Simulation summary

| formula | space group | functional | result |
|---|---|---|---|
| PbCuSm | P63mc, hexagonal | r2SCAN | (1/ρ)(dρ/dT) at 300 K 0.35 % per K; electrical resistivity at 77 K 6.9 micro-ohm cm; resistivity of a 8 nm nanowire along the most favorable of the three axes at 300 K 91 micro-ohm cm; current-weighted electron mean free path at 300 K 31 nm; Drude scattering time τ at 300 K 42 fs; electronic thermal conductivity from the Wiedemann–Franz law at 300 K 21 W m⁻¹ K⁻¹ |
| Al4Au3AgY2 | P-4m2, tetragonal | PBEsol with spin–orbit coupling | (1/ρ)(dρ/dT) at 300 K 0.36 % per K; electrical resistivity at 77 K 3.8 micro-ohm cm; resistivity of a 8 nm nanowire along the most favorable of the three axes at 300 K 28 micro-ohm cm; current-weighted electron mean free path at 300 K 6.7 nm; Drude scattering time τ at 300 K 10 fs; electronic thermal conductivity from the Wiedemann–Franz law at 300 K 35 W m⁻¹ K⁻¹ |
| In4Ba | I4/mmm, tetragonal | r2SCAN | (1/ρ)(dρ/dT) at 300 K 0.34 % per K; electrical resistivity at 77 K 6.1 micro-ohm cm; resistivity of a 8 nm nanowire along the most favorable of the three axes at 300 K 55 micro-ohm cm; current-weighted electron mean free path at 300 K 12 nm; Drude scattering time τ at 300 K 12 fs; electronic thermal conductivity from the Wiedemann–Franz law at 300 K 27 W m⁻¹ K⁻¹ |
| cubic BiAuCa | - | PBEsol with spin–orbit coupling | (1/ρ)(dρ/dT) at 300 K 0.35 % per K; electrical resistivity at 77 K 5.5 micro-ohm cm; current-weighted electron mean free path at 300 K 32 nm; Drude scattering time τ at 300 K 50 fs; electronic thermal conductivity from the Wiedemann–Franz law at 300 K 28 W m⁻¹ K⁻¹; unscreened plasma frequency 1.9 eV |
| RuSc2Si2 | C2/m, monoclinic | r2SCAN | (1/ρ)(dρ/dT) at 300 K 0.39 % per K; electrical resistivity at 77 K 12 micro-ohm cm; resistivity of a 8 nm nanowire along the most favorable of the three axes at 300 K 110 micro-ohm cm; current-weighted electron mean free path at 300 K 3.5 nm; Drude scattering time τ at 300 K 11 fs; electronic thermal conductivity from the Wiedemann–Franz law at 300 K 7.0 W m⁻¹ K⁻¹ |
| Ti2Zr2C3 | C2/m, monoclinic | r2SCAN | (1/ρ)(dρ/dT) at 300 K 0.48 % per K; electrical resistivity at 77 K 1.4 micro-ohm cm; resistivity of a 8 nm nanowire along the most favorable of the three axes at 300 K 26 micro-ohm cm; current-weighted electron mean free path at 300 K 7.9 nm; Drude scattering time τ at 300 K 18 fs; electronic thermal conductivity from the Wiedemann–Franz law at 300 K 31 W m⁻¹ K⁻¹ |
| Os2ErSi2 | I4/mmm, tetragonal | r2SCAN | (1/ρ)(dρ/dT) at 300 K 0.37 % per K; electrical resistivity at 77 K 3.1 micro-ohm cm; resistivity of a 8 nm nanowire along the most favorable of the three axes at 300 K 24 micro-ohm cm; current-weighted electron mean free path at 300 K 6.9 nm; Drude scattering time τ at 300 K 11 fs; electronic thermal conductivity from the Wiedemann–Franz law at 300 K 40 W m⁻¹ K⁻¹ |
| Sn2ZnLu | P4/nmm, tetragonal | r2SCAN | (1/ρ)(dρ/dT) at 300 K 0.34 % per K; electrical resistivity at 77 K 5.6 micro-ohm cm; resistivity of a 8 nm nanowire along the most favorable of the three axes at 300 K 39 micro-ohm cm; current-weighted electron mean free path at 300 K 6.0 nm; Drude scattering time τ at 300 K 6.1 fs; electronic thermal conductivity from the Wiedemann–Franz law at 300 K 28 W m⁻¹ K⁻¹ |